Q: What does OFR2 give for the (0001) Pd₂Se₃ surface (space group R-3c, #167) (8.2 Å thick layer)?
A: The density of states within about 0.4 eV of the Fermi energy is 0.755 states/eV per atom.

Task: estimate the DFT-r2SCAN result for a neutral interstitial Li atom (Liᵢ) in ordered CdS₀.₅Se₀.₅ (space group Cm, #8) (32-site supercell).
Answer: computed width of the largest electronic gap close to E_F 1.225 eV and computed HOMO-LUMO gap 0.000 eV

Q: What does DFT (LDA) give for the (001) Ag₂PO₄ surface (space group Fddd, #70) (8.9 Å thick layer)?
A: The density of states within about 0.2 eV of the Fermi energy is 0.433 states/eV per atom.

Q: What does DFT-PBEsol give for Li substituting for Zn in Sr4Zn (space group I4/mmm) (1 in 5)?
A: The density of states within about 0.4 eV of the Fermi energy is 1.120 states/eV per atom.

Q: What does DFT-HSE06 give for monazite-type calcium sulfate?
A: The computed width of the largest electronic gap close to E_F is 8.130 eV and the computed HOMO-LUMO gap is 8.130 eV.

Task: estimate the DFT-r2SCAN result for the (100) Bi₃InTe₄ surface (space group I4/mmm, #139) (6.4 Å thick layer).
Answer: surface energy σ 0.24 J/m^2

Task: estimate the DFT-r2SCAN result for a neutral vacancy on the F sublattice (VF) in CuSrLiF₆ (space group P312, #149) (27-site supercell).
Answer: net spin magnetisation per cell 5 μB and largest local spin magnetic moment μ_spin 1.238 μB

Q: What does DFT-HSE06 give for a neutral vacancy on the F sublattice (VF) in Cs₂TeO₂F₄ (space group C2/m, #12) (36-atom host supercell, chemical potentials taken from the elemental phases) (remark: doubtful: it includes the strain energy of another functional's geometry)?
A: The E_f is 3.94 eV.

Task: estimate the MACE-MPA-0 (machine-learned potential) result for CdMg₂O₃ (space group C2/c, #15).
Answer: bulk modulus B_0 135 GPa

Q: What does DFT-HSE06 give for the (10-10) In₃FeSc₃Ge₂ surface (space group P-62m, #189) (12.2 Å thick layer)?
A: The workfunction is 3.31 eV.

Q: What does rVV10 give for an atomically thin sheet of CoSeBr (space group Pmmn, #59) (2-layer)?
A: The workfunction is 5.86 eV.

Task: estimate the TM result for Au₂LaCa₂ (space group P4/mbm, #127) (remark: doubtful: it includes the strain energy of another functional's geometry).
Answer: E_form -0.51 eV atom⁻¹

Task: estimate the PET-OMat-S (machine-learned potential) result for a neutral vacancy on the Pd sublattice (VPd) (site 4 of 5) in AlPd₁₂Mg₃ (space group P4/mmm, #123) (32-atom host supercell, chemical potentials taken from the elemental phases).
Answer: E_f 1.15 eV

Task: estimate the DFT-PBEsol result for ZnGePAs (space group Cc, #9).
Answer: bulk modulus B_0 76 GPa

Task: estimate the v2-sregTM result for SnIn₂Pd₂RhY₃ (space group Cm, #8).
Answer: density of states within about 0.4 eV of the Fermi energy 0.650 states/eV per atom

Task: estimate the DFT-r2SCAN result for V₅TaN₁₀ (space group Cm, #8).
Answer: average bond length from Ta to its 6 closest atoms 2.057 Å and average bond length from V to its 6 closest atoms 1.985 Å

Q: What does DFT-PBEsol give for Rh at the Fe position (RhFe) in Al₂Fe (space group Fddd, #70) (on 1 of 16 sublattice sites) (remark: doubtful: the moment doesn't fit the electron count, so bands are partly filled on this k-mesh)?
A: The net spin magnetisation per cell is 0.853 μB and the largest local spin magnetic moment μ_spin is 0.160 μB.

Task: estimate the r2SCAN+SOC result for the (100) AlZnAu₂La surface (space group I-4m2, #119) (8.4 Å thick layer).
Answer: density of states within about 0.2 eV of the Fermi energy 0.635 states/eV per atom

Q: What does HSEsol give for the (110) SnCuPdSc surface (space group F-43m, #216) (4.5 Å thick layer)?
A: The computed bandgap energy is 0.00 eV.

Q: What does vdW-DF3-opt2 give for Al₂Ni₃Ru₂Si₃ (space group Amm2, #38)?
A: The atomic volume is 12.0 Å3/atom.

Q: What does r2SCAN+D3(BJ) give for a neutral vacancy on the C sublattice (VC) in HgC₄N₂H₄Br₂ (space group C2/m, #12) (26-atom host supercell, chemical potentials taken from the elemental phases) (remark: doubtful: the cell's symmetry or starting geometry may have kept it from a lower structure)?
A: The E_f is 2.88 eV.

Task: estimate the DFT-PBEsol result for the (110) surface of Ir3Se2Te4 (space group C2/m) (15.4 Å film).
Answer: surface energy σ 1.26 J/m^2

Task: estimate the DFT-HSE06 result for Zn₃Ta (space group P-6m2, #187).
Answer: density of states within about 0.4 eV of the Fermi energy 0.408 states/eV per atom

Q: What does DFT-r2SCAN give for the (110) Ru₄NbTi₃ surface (space group P4/mmm, #123) (8.7 Å thick layer)?
A: The density of states within about 0.2 eV of the Fermi energy is 0.640 states/eV per atom.